We ran PET-OMat-S (machine-learned potential) on Ta2Zr2VN5 (P-6m2, #187) and found that its minimum optical phonon frequency ω_min at the Γ point (imaginary modes negative) is 71.20 1/cm. We ran r2SCAN on Zn3SeTe2 (Pmm2, #25) and found that its cell volume per atom is 26.5 Å³ per atom. When Nb3FeRh2 (P4/mmm, #123) is calculated with HSE06 (remark: doubtful), the minimum optical phonon frequency ω_min at the Γ point (imaginary modes negative) is 44.12 1/cm. We ran LDA on Mg2Y (I4/mmm, #139) and found that its density of states within about 0.2 eV of the Fermi energy is 0.926 states/eV per atom, its average Fermi velocity is 4.261 10⁵ m/s, its Hill shear modulus is 22.77 GPa, its VRH Young's modulus is 58.08 GPa, its c11 is 61.16 GPa and its c12 is 27.99 GPa. When Ca2Pd3Ga (R-3m, #166) is calculated with r2SCAN, the density of states within about 0.2 eV of the Fermi energy is 0.397 states/eV per atom, the isotropically averaged Drude plasma energy is 4.567 eV, the ωp (basal plane) is 3.874 eV, the free-carrier plasma energy in the c direction is 5.706 eV, the orientation-averaged ρλ product is 15.20 10⁻¹⁶ Ω m² and the ab-plane ρ × λ is 19.88 10⁻¹⁶ Ω m². We ran MACE-MPA-0 (machine-learned potential) on BaSrMgAs2 (Cmc21) (at 1 GPa) and found that its cell volume per atom is 29.9 Å³ per atom. We ran PBEsol on MgHf2Ir3 (P4/mmm) (on the lattice of MgNb2Ir3) and found that its ρ(300 K) is 11.7 μΩ-cm. When MnAsS4 (C2/m, #12) is calculated with PBEsol+DMFT, the max. long-lived d moment (PM state) is 2.419 Bohr magnetons and the largest instantaneous d-shell magnetic moment is 2.812 Bohr magnetons.